According to r²SCAN+rVV10, Cs3U2S7 (C2/m, No. 12) has an E_f of -1.57 eV per atom.

At the r2SCAN meta-GGA level, Ca4LuO(BO3)3 (Cm, No. 8) (300 K) shows a lattice thermal conductivity along the a axis of 1.7 W m-1 K-1 and a lattice thermal conductivity κ_l in the c direction of 2.6 W m-1 K-1.

According to r²SCAN+U, RbCr3O8 (C2/m, No. 12) (300 K) has a median heat-carrier MFP of 3.1 nm, a median v_g (heat carriers) of 2.0 km s⁻¹ and a median τ_ph (heat carriers) of 1.5 ps.

According to r²SCAN+rVV10 with HSE06 band edges, a NiGe (001) contact on Bi2SiO5 (100) (remark: this method failed a lab check: a barrier's change between two metals on one substrate) has an n-type Schottky barrier height of 1.21 eV.

According to r2SCAN meta-GGA, Ba2Ag4AuZn3 (P-4m2, No. 115) has an Au quadrupolar coupling magnitude of 160 MHz and a highest Au NQR frequency of 80.1 MHz.

At the r²SCAN with spin–orbit coupling level, FePd2Pt9 (P4/mmm, No. 123) shows a MCA constant of -1.02 MJ/m³ and a magneto-crystalline anisotropy energy E_MCA of -1.1 meV per magnetic atom.

According to r2SCAN meta-GGA, Ag2HgIrF8 (P2/m, No. 10) has a bandgap calculated with spin–orbit coupling (SOC) of 0.49 eV.

According to r²SCAN with spin–orbit coupling, Gd2(C3H2O6)3·6H2O (R32, No. 155) has an orbital contribution to the Gd magnetic moment with spins oriented along the c axis of 0.013 μ_B and an orbital magnetic moment of gadolinium with spins along the a axis of 0.013 μ_B.

At the r2SCAN meta-GGA level, Ba5TaN4F2 (Amm2, No. 38) shows an effective mass of electrons of 1.40 m₀.

According to r2SCAN meta-GGA, TaRh2Pt4 (C2/m, No. 12) has a principal EFG component V_zz at the Ta site of 2.15 ×10²¹ V/m², a (V_xx − V_yy)/V_zz at the Ta site of 0.60, a Ta quadrupolar coupling magnitude of 165 MHz and a highest Ta NQR frequency of 34.1 MHz.

According to r2SCAN meta-GGA, Sr2Au6In (P-3m1, No. 164) has an Au quadrupolar coupling magnitude of 129 MHz and a highest Au NQR frequency of 66.0 MHz.

According to r2SCAN meta-GGA, the interface between W3Ti and amorphous SiO2 (remark: a learned potential made the glass) has an unrelaxed W_sep of 1.859 J m⁻².

At the r²SCAN with spin–orbit coupling level, Ni2Pt3Cu (P4/mmm, No. 123) shows a MCA constant of -2.58 MJ/m³ and a magneto-crystalline anisotropy energy E_MCA of -0.64 meV per magnetic atom.

According to r2SCAN meta-GGA, Sc2AuZn2 (I4mm, No. 107) has a principal EFG component V_zz at the Au site of -16.8 ×10²¹ V/m², a (V_xx − V_yy)/V_zz at the Au site of 0.00, an Au quadrupolar coupling magnitude of 222 MHz and a highest Au NQR frequency of 111 MHz.

According to HSE06 hybrid DFT, a vacancy on the B sublattice in HoMoB4 (Pbam, No. 55) (Wyck. 4h, x/a = 0.21, y/b = 0.81, z/c = 0.5) (remark: 4f levels left out) has a (0/+) CTL above the VBM of 0.19 eV and a (0/+) CTL below the CBM of 0.32 eV.

At the HSE06 with spin–orbit coupling level, Sr3BN3 (P4/mmm, No. 123) shows a Seebeck coefficient α at 600 K without doping of -462 μV K⁻¹.

According to r2SCAN meta-GGA, α-eucryptite (LiAlSiO4) (R3) (remark: signs depend on the cell's orientation) has an ionic contribution to the Pockels coefficient r33 of 0.03 pm/V, an ionic contribution to the Pockels coefficient r22 of -0.01 pm/V, an ionic contribution to the Pockels coefficient r11 of -0.01 pm/V, an ionic contribution to the Pockels coefficient r51 of -0.01 pm/V, an ionic contribution to the Pockels coefficient r41 of 0.00 pm/V and an ionic contribution to the Pockels coefficient r13 of 0.00 pm/V.

According to HSE06 with spin–orbit coupling, mobile holes (h⁺) in Ba2Lu2O5 (P4/mmm, No. 123) has a 300 K Seebeck coefficient when doped to 1e+18 carriers per cubic centimeter of 619 μV K⁻¹, a 300 K Seebeck coefficient when doped to 1e+19 carriers per cubic centimeter of 421 μV K⁻¹, a 300 K Seebeck coefficient when doped to 1e+20 carriers per cubic centimeter of 232 μV K⁻¹ and a 300 K Seebeck coefficient when doped to 1e+21 carriers per cubic centimeter of 131 μV K⁻¹.

At the r²SCAN with HSE06 band edges level, W on Ta's site in AlTaO4 (Pbcn) shows a (0/+) CTL above the VBM of 3.71 eV, a (0/+) CTL below the CBM of 1.25 eV, a (-/0) CTL above the VBM of 4.13 eV, a (-/0) CTL below the CBM of 0.83 eV, a (2-/-) CTL above the VBM of 4.70 eV and a (2-/-) CTL below the CBM of 0.26 eV.

According to r²SCAN+rVV10 with HSE06 band edges, a MoSi2 (001) contact on rhombohedral GeTe (11-20) (remark: this method failed a lab check: a barrier's change between two metals on one substrate) has a p-type Schottky barrier height of -0.06 eV.

According to r2SCAN meta-GGA, In2Rh2O7 (Fd-3m, No. 227) has a stiffness constant D in the magnon dispersion E = Dq² of 562 meV Å² and a micromagnetic exchange constant of 3.7 pJ/m.

At the r²SCAN with spin–orbit coupling level, FePd8Ag2 (C2/m, No. 12) shows a μ_orb of Fe (spins ∥ b) of 0.065 μ_B and an iron orbital moment m_orb for the [−0.15 0 1] spin direction of 0.062 μ_B.

At the HSE06 hybrid DFT level, Li3SmBi2S6 (C2/m, No. 12) (remark: 4f levels left out) shows a bandgap calculated with spin–orbit coupling (SOC) of 2.02 eV and a calculated lowest direct bandgap including spin-orbit interaction of 2.36 eV.

According to r²SCAN with spin–orbit coupling, LiMnF4 (I41md, No. 109) has an orbital contribution to the Mn magnetic moment with spins oriented along the c axis of -0.004 μ_B and an orbital magnetic moment of manganese with spins along the a axis of -0.014 μ_B.